DFT results

| crystal | space group | case | theory | remark | net spin moment [μ_B/atom] | experiment |
|---|---|---|---|---|---|---|
| MnCoF4 | - | (100) film, about 10 Å thick ({110} on the underlying tetragonal axes), with H for the outermost F | r2SCAN meta-GGA | - | 1.3 | - |
| ReMoW2Se4S4 | - | two-dimensional (2D) nanosheet | r2SCAN meta-GGA | - | 0.1 | - |
| MnPSe3 | C2/m, no. 12 | two-dimensional (2D) nanosheet, 2L | rev-vdW-DF2 | - | 0.9 | - |
| B31 MnP | - | (0 0 1) slab, 8.8 Å thick layer | GGA-PBE | - | 0.9 | - |
| L12 Fe3Al | - | - | DFT-LDA | - | 1.7 | Fe3Al (Fm-3m): saturation moment per atom = 1.3 μB |
| VP | - | (10-10) film, about 8 Å thick, with Se for the outermost P | GGA-PBE | doubtful | 0.3 | - |
| α-Fe | - | (1 1 1) slab, 5.6 Å thick layer | DFT-LDA | - | 2.2 | - |
| Co2Pt3Ni | C2/m | - | GGA-PBEsol | - | 0.9 | - |
| D019 Fe3Ge | P63/mmc | (0001) surface, 8.3 Å film | GGA-PBEsol | - | 1.6 | - |
| face-centered cubic Co | - | (0 0 1) slab, 12.3 Å thick layer | GGA-PBE | - | 1.7 | - |
| alpha-Fe2O3 | R-3c | - | r2SCAN meta-GGA | doubtful: the cells may be in different spin or electronic states, so their differences needn't come from the stated change | 2.0 | saturation moment per atom = 0.002 μB (α (hematite), in a saturating field, along perpendicular to [111], weak ferromagnetic moment of canted antiferromagnet) |
| VScTe10 | Amm2, no. 38 | two-dimensional (2D) nanosheet, 1L | PBE+D3(BJ) | - | 0.1 | - |
| 2H-VS2 | - | two-dimensional (2D) nanosheet, 4L | PBE+D3(BJ) | - | 0.3 | - |
| CrI2 | Cmc21 | sheet, 1 layer | DFT-LDA | doubtful: it relaxed to a cell whose proportions differ from the given one's by over 8% | 1.3 | - |
| γ-Ni | - | (0 0 1) slab, 10.4 Å thick layer | WC | doubtful | 0.6 | - |
| Ni2Fe3 | C2/m, no. 12 | (1 1 0) slab, 3.7 Å thick layer | GGA-PBE | - | 2.0 | - |
| PdCo2 | P-3m1, no. 164 | (11-20) slab, 3.9 Å thick layer | DFT-LDA | - | 1.4 | - |
| Co3Ru4 | R-3m, no. 166 | (11-20) slab, 3.9 Å thick layer | GGA-PBEsol | - | 0.6 | - |
| L12 Ni3Mn | Pm-3m, no. 221 | (1 1 1) slab, 4.1 Å thick layer | GGA-PBE | - | 1.4 | - |
| KRbNiO2 | Cmcm | - | PBE+U | - | 0.4 | - |
| FeSi | P6_3/mmc, no. 194 | (10-10) slab, 7.2 Å thick layer | GGA-PBE | doubtful | 0.5 | - |
| CrF3 | R-3c | (10-10) surface, 5.7 Å film | GGA-PBEsol | - | 0.8 | - |
| V2TaNbO8 | Immm | - | GGA-PBEsol | - | 0.3 | - |
| Cu2Co | I4/mmm, no. 139 | (1 1 0) slab, 8.7 Å thick layer | revPBE | - | 0.6 | - |